Compound & Space group & System & Functional & Remark & Result \\
\hline
sapphire (Al$_2$O$_3$) & - & point defect v$_{Al}$, charge -3, atom: Al with 6 O at 1.85 to 1.97 Å, 2.4 Å from the defect & HSE06 ΔSCF on r2SCAN geometries & such values missed their lab check, which had only other elements & Al 2p core-level shift relative to the perfect crystal -1.65 eV \\
wurtzite AlN & P63mc & Ga on Al's site next to O on N's site, charge -1, atom: Al with 1 O at 1.76 Å and 3 N at 1.87 to 1.89 Å, 1.8 Å from the defect & r2SCAN ΔSCF & such values missed their lab check, which had only other elements & Al 2p core-level shift relative to the perfect crystal -0.27 eV; Al 2p initial-state CLS vs. defect-free bulk -0.33 eV; final-state contribution to the Al 2p core-level shift relative to the perfect crystal 0.06 eV \\